Computed values

BaRhGe3(100) surface in I4mm, #107, 9.0-Å-thick slab; DFT-r2SCAN; surface energy per unit area: 0.85 J/m2
MgY3Pd2CuAl2 in Amm2, #38, point defect V_Y^{×} (site 2 of 2), 36-atom host supercell; DFT-r2SCAN; average outward displacement of the defect's nearest neighbors: -0.079 angstrom; maximum host-atom displacement Δr_max: 0.241 angstrom
Sc2MnFeCGe2(010) surface in Cm, #8, 9.2-Å-thick slab; BLYP; electronic density of states near the Fermi level (within about 0.2 eV): 0.732 states/eV per atom; spin polarization near EF: -1.34 %; largest local spin magnetic moment μ_spin: 2.406 μB
ZnO in R3m, #160, point defect H_i^{×}, O-rich environment, 32 atoms per supercell; AM05 (remark: doubtful: it includes the strain energy of another functional's geometry); ΔEf: 1.25 eV
MgSn3O4 in C2/m, sheet, 2 layers; r2SCAN+D3(BJ); electron effective mass m*: 0.84 m_0
RhAgP2O8 in P-1, #2; DFT-HSE06; electronic density of states near the Fermi level (within about 0.4 eV): 0.012 states/eV per atom; largest local spin magnetic moment μ_spin: 0.583 μB
CrAsSe(001) surface in P213, #198, 12.1-Å-thick slab; DFT-HSE06; calculated band-gap energy: 0.91 eV
NbMo3 in P4/mmm, Sn substituting for Nb, 1 in 8; DFT-PBEsol; substitution energy E_sub: 1.31 eV